Computed values

With LDA, we obtain for Al2NP in P-6m2 a lowest Γ-point phonon frequency excluding acoustic modes (imaginary reported as negative) of -286.6 cm-1.
Calculations on cubic dicesium tin hexaiodide in Fm-3m, no. 225 (-1% (110) biaxial strain) with MACE-MPA-0 (machine-learned potential) yield a lowest Γ-point phonon frequency excluding acoustic modes (imaginary reported as negative) of 11.45 cm-1.
With PET-OMat-S (machine-learned potential), we obtain for orthorhombic Ag3Cu2NiAl2 in Amm2, no. 38 a lowest Γ-point phonon frequency excluding acoustic modes (imaginary reported as negative) of 54.65 cm-1.
With SevenNet-l3i5 (machine-learned potential), we obtain for tetragonal Pb2AlNbO6 in P4/mmm, no. 123 a lowest Γ-point phonon frequency excluding acoustic modes (imaginary reported as negative) of -119.0 cm-1.
Calculations on tetragonal Sr2TiHfO6 in I4/m, no. 87 with SevenNet-l3i5 (machine-learned potential) yield a lowest Γ-point phonon frequency excluding acoustic modes (imaginary reported as negative) of -42.56 cm-1.
With rigid-ion Morse (force field), we obtain for Zr3GeO8 in P-43m a lowest Γ-point phonon frequency excluding acoustic modes (imaginary reported as negative) of -61.89 cm-1.
Calculations on rhombohedral CsLiTaNbO6 in R3m, no. 160 with SevenNet-l3i5+D3(BJ) (machine-learned potential) yield a lowest Γ-point phonon frequency excluding acoustic modes (imaginary reported as negative) of 93.25 cm-1.
Calculations on tetragonal K2NiO2 in I4/mmm, no. 139 (ε_biax = -3% in the (001) plane, all other strains zero) with PET-OMat-S (machine-learned potential) yield a lowest Γ-point phonon frequency excluding acoustic modes (imaginary reported as negative) of 93.37 cm-1.
With PET-OMAD-S (machine-learned potential), we obtain for tetragonal TaNbV2O10 in P4, no. 75 a lowest Γ-point phonon frequency excluding acoustic modes (imaginary reported as negative) of 29.30 cm-1.
With MACE-MPA-0 (machine-learned potential), we obtain for Bi4PO4Br in C2/m a lowest Γ-point phonon frequency excluding acoustic modes (imaginary reported as negative) of -57.12 cm-1.
Calculations on Gd2Ru3Fe3Si4 in P2/m with PET-OMat-S (machine-learned potential) yield a lowest Γ-point phonon frequency excluding acoustic modes (imaginary reported as negative) of -31.78 cm-1.
Calculations on h-boron nitride in P63/mmc, no. 194 ([1-100], [11-20] shear strain component = +2.25%) with GFN1-xTB (tight binding) yield a lowest Γ-point phonon frequency excluding acoustic modes (imaginary reported as negative) of 18.32 cm-1.
Calculations on In2AsP in P-4m2 (-2.4% biaxial strain in the (001) plane) with r2SCAN yield a lowest Γ-point phonon frequency excluding acoustic modes (imaginary reported as negative) of 57.69 cm-1.
Calculations on monoclinic ordered Mg0.75Zn0.25Se in Cm, no. 8 with SevenNet-l3i5 (machine-learned potential) yield a lowest Γ-point phonon frequency excluding acoustic modes (imaginary reported as negative) of 54.43 cm-1.
Calculations on rammelsbergite (nickel diarsenide) (+3.6% uniaxial deformation along [010]) with PET-OMat-S (machine-learned potential) yield a lowest Γ-point phonon frequency excluding acoustic modes (imaginary reported as negative) of 117.3 cm-1.
Calculations on tetragonal ordered In0.5Ga0.5N in P-4m2, no. 115 with PET-OMAD-S (machine-learned potential) yield a lowest Γ-point phonon frequency excluding acoustic modes (imaginary reported as negative) of 140.1 cm-1.